First-principles data

cobalt aluminide (CoAl) [Pm$\bar{3}$m], isolated [111] wire in vacuum, 0.64 nm in diameter,, 14 atoms per repeat, as Al7Co7
functional: r2SCAN on rescaled PBEsol geometries
maximum atomic magnetic moment: 1.21 μB
minimum atomic magnetic moment m$_{min}$ (negative when opposite to the largest moment): -0.50 μB
sum of local magnetic moments per 14-atom cell: 6.48 μB

diamond cubic Si [Fd-3m], interstitial Sc, charge 0, spin 3/2, about Td symmetry, nucleus: Si with 4 Si at 2.35 to 2.36 Å, 8.06 Å from the atom with the most spin, mean of 24 alike
functional: PBEsol on HSE06 geometries
remark: the ground state is unsure; sensitive to the k-mesh
Voronoi atomic spin population ρ: 0.008 electrons

one Co atom on a free-standing pristine HfSe$_{2}$ monolayer with the octahedral 1T structure
functional: HSE06+rVV10 on r2SCAN+rVV10 geometries
remark: not checked against measurements; assumes that the spin changes freely
out-of-plane migration barrier through the layer from the landing site: 2.01 eV
activation energy for penetration of the sheet from its lowest-energy site: 1.99 eV

amorphous ternary oxide containing gallium and zinc in a mole ratio of 1 to 1, Zn atom (bonded to 3 O; to 4 O without the defect; 2.77 Å from the defect) at an O vacancy (charge +2; the missing O was bonded to 2 Ga and 2 Zn; nearest metals Ga at 1.8 Å, Ga at 2.4 Å, Zn at 2.5 Å, Zn at 2.8 Å and Zn at 2.8 Å)
functional: r2SCAN
remark: such values missed their lab check; a learned potential made the glass; includes a lasting rearrangement of the glass
nuclear quadrupole coupling constant C_Q of ⁶⁷Zn: 52.5 MHz
quadrupole asymmetry parameter η: 0.44

ferroelectric t-PbTiO$_{3}$(001) (P4mm) between (001)-oriented platinum plates with no voltage across them, 13 cation planes thick, ending in PbO, fcc Pt strained to fit the film, abrupt single-domain model
functional: r2SCAN+rVV10
remark: not checked against measurements
lower principal misfit strain in the electrode fitted to the film (+ tensile, − compressive): -1.4 %
upper principal value of the electrode's lattice-mismatch strain when fitted to the film (positive if stretched): -1.4 %

a free-standing (001) film of 2 cation layers cut from polar orthorhombic (Pca21) Hf0.5Zr0.5O2, polar axis c, Hf and Zr in alternate planes, with 1 × (F⁻ added on the positive face and O replaced by F on the negative face) per 26 Å² cell
functional: HSE06 on r2SCAN+rVV10 geometries
remark: this method missed its lab check; it may have no barrier to the lower form; only metastable; the k-mesh can miss a band edge
bulk-referenced IP on the positive side of the polarization: 8.56 eV
E$_{vac}$ − E$_{VBM}$(bulk) at the negative polar surface: 8.52 eV

amorphous InGaZnO4 of low density (4.75 g/cm³), O atom (bonded to 3 In and 1 Zn; 3.87 Å from the defect) at an O vacancy (charge 0; the missing O was bonded to 2 In and 1 Ga; nearest metals Ga at 1.4 Å, In at 1.7 Å, In at 2.3 Å, Ga at 3.3 Å and Zn at 3.8 Å)
functional: r2SCAN
remark: such values missed their lab check; a learned potential made the glass
C_Q(¹⁷O): -0.87 MHz
quadrupole asymmetry parameter η: 0.61

initially bare monoclinic HfO2(-111), then modified (O replaced by 2 F: 5.3 per nm²), recoil ejection of HfF from the surface, kick along the outward normal to the group HfF as a whole, which has 3 Hf-O and 4 Hf-F bonds to the surface and whose Hf lies 1.86 Å below the highest atom, 1.31 nm² cell at 0 K
functional: r2SCAN
mean Bader charge ⟨q_O⟩ of its bonding partners before the recoil: -1.28 e

1T-SnS$_{2}$ monolayer, free-standing, with one top-side S point vacancy and one Ru atom
functional: RPBE on r2SCAN+rVV10 geometries
remark: not checked against measurements; from below, a trap on the path costs more to leave
through-layer migration barrier for an atom landing on the upper face, relative to its landing site: 2.02 eV
through-sheet diffusion barrier from below, starting at the landing site: 1.75 eV

hydrogenated a-SiCN containing 39 atom % H (Si$_{36}$N$_{22}$C$_{28}$H$_{54}$ supercell), reaction Si-N + HBr → Si-Br + H-N of one molecule with one Si-N bond, at one 1.77 Å bond picked for a low transition state, with the attacked Si bonded to 1 H, 1 N and 2 C, and the leaving N to 1 H and 2 Si at angles of 114° and 121° to the bond, with the molecule beside it, before it reacts
functional: r2SCAN+rVV10
remark: the glass is a bond-switching model
Si–N distance for the scissile bond (attacked to departing atom): 1.77 Å
interatomic distance from the attacked Si center to the Br of the reacting molecule: 4.49 Å
separation between the incoming molecule's Br and the transferred H: 1.43 Å
N(leaving)–H(transferred) distance: 5.58 Å

interstitial O in amorphous In-Ga-Zn oxide (In:Ga:Zn = 2:1:3), charge 0, as a peroxide ion, with O bonded to Zn at 1.95 Å, Zn at 1.97 Å, Zn at 2.43 Å, and O bonded to Zn at 1.95 Å, In at 2.22 Å
functional: r2SCAN
remark: a learned potential made the glass
interatomic distance in the O–O bond: 1.486 Å
highest harmonic wavenumber of the defect with the host atoms frozen: 884 cm⁻¹
mean Bader charge on those oxygen atoms: -0.70 e

amorphous In-Ga-Zn oxide (In:Ga:Zn = 4:2:3), O atom (bonded to 2 In and 2 Zn; 2.62 Å from the defect) at an O vacancy holding one H (charge -1; as H on metal; the missing O was bonded to 3 In and 1 Zn; nearest metals In at 1.9 Å, In at 2.2 Å, In at 2.2 Å, In at 2.4 Å and Zn at 2.9 Å)
functional: HSE06 on r2SCAN geometries
remark: such values missed their lab check; a learned potential made the glass; it may ionize in a larger cell; metals trap two of the electrons, and in HSE06 such forms are almost never as stable as charge +1
C_Q(¹⁷O): 3.15 MHz